DFT results

Ba2As2S5 [#29] was studied in r2SCAN+rVV10, where its density equals 4.08 g/cm³, its energy above competing phases equals -39 meV/atom and its cohesive energy equals 4.19 eV/atom.

Within r2SCAN+rVV10, sillenite-type Bi12GeO20 is found to have a density of 9.31 g/cm³, an energy above competing phases of -21 meV/atom and a cohesive energy of 4.20 eV/atom. In the lab, Bi12GeO20 (I23) shows a density of 9.22 g/cm³.

AlAs3O6 [#9] was studied in r2SCAN+rVV10, where its density equals 3.95 g/cm³, its energy above competing phases equals 130 meV/atom and its cohesive energy equals 4.69 eV/atom.

Within r2SCAN+rVV10, Ag2CuSbTe4 [#121] is found to have a density of 6.16 g/cm³, an energy above competing phases of 78 meV/atom, a cohesive energy of 2.92 eV/atom and a states at Fermi level of 0.32 per eV per atom.

Within r²SCAN, LiGdCu4 [#216] is found to have a density of 7.72 g/cm³, an energy above competing phases of -13 meV/atom, a cohesive energy of 3.69 eV/atom and a states at Fermi level of 0.57 per eV per atom.

Within r2SCAN+rVV10, MgHfO3 [R3c] is found to have a density of 7.39 g/cm³, an energy above competing phases of 41 meV/atom and a cohesive energy of 6.90 eV/atom.

Within r2SCAN+rVV10, CsAsBr4 [C2/m] is found to have a density of 4.15 g/cm³, an energy above competing phases of 47 meV/atom and a cohesive energy of 2.65 eV/atom.

Within r²SCAN, Ag2Al5 [#166] is found to have a density of 5.10 g/cm³, an energy above competing phases of 13 meV/atom, a cohesive energy of 3.40 eV/atom and a states at Fermi level of 0.35 per eV per atom.

PtCd8Zn7Si16P32 [#82] was studied in r²SCAN, where its density equals 3.88 g/cm³, its energy above competing phases equals 40 meV/atom and its cohesive energy equals 3.56 eV/atom.

InAlGeS [#24] was studied in r²SCAN, where its density equals 4.14 g/cm³, its energy above competing phases equals 113 meV/atom and its cohesive energy equals 3.64 eV/atom.

Within r²SCAN, Sc2CuSb4 [#115] is found to have a density of 6.57 g/cm³, an energy above competing phases of 71 meV/atom, a cohesive energy of 3.73 eV/atom and a states at Fermi level of 0.37 per eV per atom.

orthorhombic copper germanium selenide [#44] was studied in r2SCAN+rVV10, where its density equals 5.68 g/cm³, its energy above competing phases equals 13 meV/atom, its cohesive energy equals 3.69 eV/atom and its states at Fermi level equals 0.11 per eV per atom. Experimentally, it has a density of 5.57 g/cm³.

Within r2SCAN+rVV10, HgZnTe2 [#115] is found to have a density of 6.93 g/cm³, an energy above competing phases of 11 meV/atom and a cohesive energy of 2.19 eV/atom.

Within GGA-PBEsol, nickeline (nickel monoarsenide) [#194] is found to have a density of 8.00 g/cm³, an energy above competing phases of 7 meV/atom and a states at Fermi level of 0.55 per eV per atom. In experiments on it, the density is 7.776 g/cm³ (niccolite, X-ray density).

Co5B2P [#140] was studied in r2SCAN+rVV10, where its density equals 7.97 g/cm³, its energy above competing phases equals 58 meV/atom, its cohesive energy equals 5.41 eV/atom and its states at Fermi level equals 0.52 per eV per atom.

Within r²SCAN, MgHgO2 [#166] is found to have a density of 8.00 g/cm³, an energy above competing phases of -2 meV/atom and a cohesive energy of 3.65 eV/atom.

BTe [#166] was studied in rev-vdW-DF2, where its density equals 5.55 g/cm³ and its energy above competing phases equals 185 meV/atom.

Ag4TeS5 [#87] was studied in r2SCAN+rVV10, where its density equals 6.26 g/cm³, its energy above competing phases equals 31 meV/atom, its cohesive energy equals 3.10 eV/atom and its states at Fermi level equals 0.42 per eV per atom.

BaMg3O4 [#221] was studied in r²SCAN, where its density equals 4.19 g/cm³, its energy above competing phases equals 712 meV/atom and its cohesive energy equals 4.52 eV/atom.

LiTi4O8 [#8] was studied in r²SCAN, where its density equals 3.68 g/cm³, its energy above competing phases equals 29 meV/atom, its cohesive energy equals 6.49 eV/atom and its states at Fermi level equals 0.27 per eV per atom.

Ba3InN [Pm-3m] (no spin) was studied in r²SCAN, where its density equals 5.17 g/cm³, its cohesive energy equals 3.16 eV/atom and its states at Fermi level equals 1.309 per eV per atom.

Within r2SCAN+rVV10, AgAlTeSe [#9] is found to have a density of 5.22 g/cm³, an energy above competing phases of 25 meV/atom and a cohesive energy of 3.57 eV/atom.

Ag16PdSn7Se16S8 [P1] was studied in r2SCAN+rVV10, where its density equals 5.71 g/cm³, its energy above competing phases equals 68 meV/atom and its cohesive energy equals 3.30 eV/atom.

Within r2SCAN+D4, Ga2(SO4)(TeO3)(OH)2 [#11] is found to have a density of 4.37 g/cm³ and an energy above competing phases of -7 meV/atom.

PdAu6Zn2 [#136] was studied in r²SCAN, where its density equals 15.93 g/cm³, its energy above competing phases equals 29 meV/atom, its cohesive energy equals 3.24 eV/atom and its states at Fermi level equals 0.25 per eV per atom.

EuRuIn5 [#123] was studied in r²SCAN, where its density equals 8.32 g/cm³, its energy above competing phases equals 42 meV/atom, its cohesive energy equals 3.30 eV/atom and its states at Fermi level equals 0.56 per eV per atom.

Within r2SCAN+rVV10, Li4Ba3Si8 [#12] is found to have a density of 3.44 g/cm³, an energy above competing phases of 14 meV/atom, a cohesive energy of 3.84 eV/atom and a states at Fermi level of 0.09 per eV per atom.

Ti3Cu3O [#227] was studied in r²SCAN, where its density equals 6.68 g/cm³, its energy above competing phases equals 5 meV/atom, its cohesive energy equals 5.00 eV/atom and its states at Fermi level equals 0.61 per eV per atom.

Within r2SCAN+rVV10, 4Hb-tantalum(IV) selenide is found to have a density of 8.51 g/cm³, an energy above competing phases of 9 meV/atom, a cohesive energy of 5.51 eV/atom and a states at Fermi level of 0.44 per eV per atom. When TaSe2 (2H, P63/mmc) is measured, the density is 8.669 g/cm³.

BaBe2N2 [#140] was studied in r²SCAN, where its density equals 4.53 g/cm³, its energy above competing phases equals -111 meV/atom and its cohesive energy equals 4.98 eV/atom.

Within r²SCAN, Ba24W7O42(SO6) [Fm-3m] is found to have a density of 6.57 g/cm³, an energy above competing phases of 134 meV/atom and a cohesive energy of 5.81 eV/atom.

BaTiN2 [P4/nmm] was studied in r²SCAN, where its density equals 5.55 g/cm³, its energy above competing phases equals -117 meV/atom and its cohesive energy equals 5.60 eV/atom.